Computed values

Within DFT-r2SCAN, Zn substituting for Ge (site 3 of 3) in CaGe2O5 (P-1) (1 in 8) is found to have a ΔE_sub of 4.60 eV. A substitutional sulfur impurity at the oxygen site (S_O) (next to 1 Ir) in tetragonal Ba2IrO4 (I4/mmm) (1 of 20 replaced) was studied in r2SCAN+D3(BJ), where its ΔE_sub equals 2.01 eV. Within MS-B86bl, a substitutional chlorine impurity at the oxygen site (Cl_O) (site 1 of 4) in orthorhombic Bi2Fe4O9 (Pbam) (1 of 18 replaced) (remark: not the ground state; doubtful: it includes the strain energy of another functional's geometry) is found to have a ΔE_sub of 1.47 eV. Within TM, a substitutional tin impurity at the gallium site (Sn_Ga) (site 2 of 2) in TiAl3-type Ga3Hf (1 of 27 replaced) (remark: doubtful: it includes the strain energy of another functional's geometry) is found to have a ΔE_sub of 0.10 eV. Within r2SCAN+rVV10, a substitutional gold impurity at the silicon site (Au_Si) in tetragonal Nb3Si2 (P4/mbm) (1 of 12 replaced) is found to have a ΔE_sub of 1.28 eV. Within vdW-DF3-opt2, Sc substituting for Mo (site 1 of 2) in delta-MoN (P63mc) (1 in 16) (remark: doubtful: it includes the strain energy of another functional's geometry) is found to have a ΔE_sub of -2.23 eV. Within MS1, a substitutional ruthenium impurity at the magnesium site (Ru_Mg) in geikielite (MgO3Ti) (R-3) (1 of 8 replaced) (remark: doubtful: it includes the strain energy of another functional's geometry) is found to have a ΔE_sub of 5.34 eV. Within SevenNet-l3i5 (machine-learned potential), a substitutional antimony impurity at the germanium site (Sb_Ge) (site 4 of 6) in monoclinic Ge11Sn (C2) (1 of 22 replaced) is found to have a ΔE_sub of 0.10 eV. A substitutional hydrogen impurity at the oxygen site (H_O) (site 4 of 4) in monoclinic BaO6PbZr2 (Cm) (1 of 18 replaced) was studied in MACE-MPA-0+D3(BJ) (machine-learned potential) (remark: doubtful), where its ΔE_sub equals 4.24 eV. Within DFT-r2SCAN, a substitutional zirconium impurity at the hafnium site (Zr_Hf) in trigonal B4HfY (P-3m1) (1 of 9 replaced) is found to have a ΔE_sub of 0.06 eV. Sn substituting for Mg (next to 12 Cu, 1 In and 3 Mg) in Mg3Cu8In (P3m1) (1 in 9) was studied in BEEF-vdW (remark: doubtful: it includes the strain energy of another functional's geometry), where its ΔE_sub equals 0.33 eV. Mg substituting for Zn (6-fold site) in Ti3Zn3N (Fd-3m) (1 in 12) was studied in SevenNet-l3i5 (machine-learned potential), where its ΔE_sub equals 0.76 eV.